## Co₈Hf₃Mg (P3m1, No. 156)
r2SCAN results
minimum Co–Co interatomic distance: 2.38 Å
Hf–Co nearest-neighbor distance: 2.79 Å
Mg–Co nearest-neighbor distance: 2.83 Å